Si on Ga's site with added H near the interface of Si3N4 on the polar faces of GaN, depth 3.3 Å in the GaN, Ga-polar (0001) face against Si3N4, interface 1 | DFT-r2SCAN (remark: one site in one model; shallow levels aren't counted; the passivant doesn't stay bonded at the defect; its depth differs with its charge) | most stable defect charge state with the Fermi energy at the valence-band maximum of GaN: 2 e | lowest-energy charge state with the Fermi level at the GaN CBM: 0.00 e
an O vacancy with added H near the interface of Al2O3 on GaN(0001), 2.7 Å into the amorphous Al2O3 from interface 1, the Ga face, (0001), of GaN against Al2O3 | HISS (remark: one site in one model; shallow levels aren't counted; the passivant doesn't stay bonded at the defect; includes a wider rearrangement of the stack; its depth differs with its charge) | most stable defect charge state with the Fermi energy at the valence-band maximum of GaN: 3 e | lowest-energy charge state with the Fermi level at the GaN CBM: -1 e
near-interface Ga dangling bond (three N neighbours) with an extra Cl, SiO2 on GaN(1-100), 0.6 Å from interface 1 on the GaN side | HISS (remark: one site in one model; shallow levels aren't counted; a lower structure may be missing; the passivant also bonds to other atoms; its depth differs with its charge) | most stable defect charge state with the Fermi energy at the valence-band maximum of GaN: 2 e | lowest-energy charge state with the Fermi level at the GaN CBM: 0.00 e
interstitial O near the HfO2/GaN(0001) interface, 0.3 Å into the GaN from interface 1, the Ga face, (0001), of GaN against HfO2, bonded to 1 Ga + 1 N at charge 0, bonded to 1 Ga + 2 Hf at charge -2 | DFT-HSE06 (remark: one site in one model; shallow levels aren't counted; the defect moves or rebonds away from this site; its depth differs with its charge) | most stable defect charge state with the Fermi energy at the valence-band maximum of GaN: 0.00 e | lowest-energy charge state with the Fermi level at the GaN CBM: -2 e